Calculated properties

gas-phase dissociation InH3(AsH3)⁻ (rearranged) → InH2(AsH3)⁻ + H / ωB97M-V//ωB97X-D3(BJ) (remark: not checked against measurements) / energy change on dissociation at 0 K: 2.36 eV
MgZnO2 (Pmc21), Hf on the Mg site (Hf_Mg), an ordered alloy, in the growth that favours it most, with chemical potentials relative to the elements of -4.84 eV for Hf and -2.66 eV for Mg / r²SCAN with HSE06 band edges (remark: the host itself is unstable; the chemical potentials are unsure; not checked against measurements) / formation energy at the VBM for charge state +2: -4.45 eV / E_form (EF at midgap): -0.59 eV
monoclinic hafnium dioxide (P21/c), Ca-H pair (Ca_Hf–H_i), net spin 1 μB at charge +2 and 0 μB at charge +1 / HSE06 + one-dimensional multiphonon theory (remark: the same atoms are lower as another defect; the host also self-traps holes; from an extrapolated curve; such values missed their lab check badly, and real capture can be far faster) / direct multiphonon hole capture cross-section at 300 K, charge state +1: 5.4e-19 cm² / direct multiphonon hole capture cross-section at 150 K, charge state +1: 3.6e-21 cm² / direct multiphonon hole capture cross-section at 450 K, charge state +1: 5.3e-18 cm² / direct multiphonon rate coefficient for hole capture at T = 300 K into the defect with initial charge q = +1: 3.6e-12 cm³/s / activation energy of the hole capture cross section near 300 K for charge state +1: 0.16 eV
cubic diamond (carbon), Ge-vacancy complex (Ge_C–V_C), charge 0, spin 1, about D3d symmetry, nucleus: Ge with 6 C at 2.02 to 2.03 Å, part of the defect, 2.02 Å from the atom with the most spin / r²SCAN on HSE06 geometries (remark: the isotropic part lacks core polarization) / a_iso(⁷³Ge): 49.6 MHz / anisotropic ⁷³Ge hyperfine coupling constant b (A∥ = a + 2b): -0.72 MHz
bare Ir(111), Co atom (in C11H10Co2O5; bonded to 5 C and Co) of the adsorbed product of the step CCTBA → CO* + C11H10Co2O5* (CCTBA dissociates at its Co-C bond), coverage 0.98 per nm² / RPBE ΔSCF on r²SCAN+rVV10 geometries (remark: its lab check passed, but had no case like this; its calibration, in a metal, may not carry over; the product may have lower forms; a charge-transfer final state, so the main line may lie higher; less sure for a transition metal in a compound) / Co 2p3/2 binding energy (referenced to the Fermi level, calibrated to one measured line): 779.70 eV
amorphous indium gallium zinc oxide with an atomic ratio of In:Ga:Zn = 2:3:1, Ga atom (with a share of the trapped electrons; neighbours O at 1.92, 1.92 and 1.93 Å; nearest metal Zn at 2.54 Å; 1.42 Å from the defect) at an O vacancy with one H 2.5 Å away (charge -1; as H on metal; the missing O was bonded to 2 Ga and 1 Zn; the metals nearest to the vacant site are Ga at 1.4 Å, Zn at 1.6 Å, Ga at 2.9 Å, Ga at 3.4 Å and Zn at 3.4 Å) / DFT-r2SCAN (remark: not checked against measurements; a learned potential made the glass; metals trap two of the electrons, and in HSE06 such forms are almost never as stable as charge +1; without the cell's charged background, about 0.2 eV higher per unit of positive charge; with the core hole its sign may differ) / initial-state contribution to the Ga 1s binding energy shift from the average over Ga atoms in the defect-free film: -0.30 eV / defect-induced initial-state shift in the Ga 1s binding energy of the same atom: -0.34 eV
Ru2Al3 (I4/mmm), O-vacancy pair (O_i–V_Al), vacancy on the 2a Al site / RPBE (remark: not checked against measurements; a lower pair with a displaced host atom isn't counted; only metastable, as the same atoms are lower as a pair) / defect formation energy relative to the lowest-energy O site at the Ru-rich limit where a native defect becomes spontaneous: 1.84 eV / defect formation energy relative to the lowest-energy O site at the Al-rich limit where a native defect becomes spontaneous: 4.79 eV / defect formation energy relative to the lowest-energy O site, with chemical potentials halfway between their extremes: 3.06 eV
3C-silicon carbide (F-43m), Mg on the C site (Mg_C), charge +1, 1 unpaired electron, Mg relaxed off the site, like an interstitial beside a vacancy, no free-carrier scattering / r²SCAN + T-matrix and Boltzmann transport (remark: this method missed its lab check on dopants that give free carriers; the defect's scattering is probably a little low; leaves out scattering by the defect's spin or reorientation; may not be converged in the phonon mesh; rough, as it's largely extrapolated to long waves; rough, as its electronic state depends on the k-points) / phononic thermal conductivity at 300 K with 1 × 10²¹ defects per cubic centimetre: 48.8 W/(m K)
the reaction Ru(PhEt)(chd)* → Ru(chd)* + PhEt* on Ru(10-15) precovered with 1.2 PhEt per nm², 1.69 nm² cell, PhEt: ethylbenzene, chd: 1,3-cyclohexadiene / harmonic transition-state theory on rev-vdW-DF2 (remark: this method missed its lab check on clean surfaces' barriers; an adsorbate's ring lies on the surface, and has nearly left its metal; the saddle has no imaginary mode on a rigid slab; may be too fast, as any rise to the separated fragments isn't counted) / log10 of the forward rate constant in s⁻¹ at 200 °C: 7.2 / log10 of the forward rate constant in s⁻¹ at 300 °C: 8.2 / log10 of the forward rate constant in s⁻¹ at 400 °C: 9.0
monoclinic ZrO2 (P21/c), N on O's site next to Sc on Zr's site, charge -1, spin 1/2, on the O site with 4 Zr at a mean 2.21 Å, about C1 symmetry, nucleus: O with 2 Zr at 2.05 to 2.13 Å and 1 Sc at 2.07 Å, 2.64 Å from the atom with the most spin / r²SCAN on HSE06 geometries (remark: this charge is never the stable one) / oxygen-17 quadrupole coupling constant (QCC): 0.77 MHz / Voronoi atomic spin population ρ: 0.045 electrons
uncoated ZrN(100) substrate, ordered monolayer of the phosphonic acid C18H39O3P (R-PO(OH)2 → RPO3H* + ½ H2, R = octadecyl), 3.82 molecules per nm², 2 per cell / rev-vdW-DF2 (remark: this kind of calculation missed its lab check; such tilts were far too large) / mean chain tilt from the substrate normal: 49 degrees
amorphous InGaZnO4, O atom (bonded to 1 In, 1 Ga and 2 Zn; 2.92 Å from the defect) at an O vacancy holding one H (charge -1; as H on metal; the missing O was bonded to 1 In, 2 Ga and 1 Zn; nearest metals Ga at 1.5 Å, Zn at 1.7 Å, In at 2.4 Å, Ga at 2.5 Å and Ga at 2.9 Å) / DFT-r2SCAN (remark: not checked against measurements; a learned potential made the glass; it may ionize in a larger cell; metals trap two of the electrons, and in HSE06 such forms are almost never as stable as charge +1; without the cell's charged background, about 0.2 eV higher per unit of positive charge; with the core hole its sign may differ) / initial-state contribution to the O 1s binding energy shift from the average over O atoms in the defect-free film: 0.58 eV / defect-induced initial-state shift in the O 1s binding energy of the same atom: -0.01 eV